Q: What does HSE06 give for gold in an interstitial position (Au_i) in zinc-blende gallium monoarsenide (charge +1) (remark: rough, as an atom is too loosely held to be harmonic)?
A: The on-site force constant of Au (softest direction) is 1.4 eV/Å², the on-site force constant of Au (intermediate direction) is 9.2 eV/Å² and the on-site force constant of Au (stiffest direction) is 9.2 eV/Å².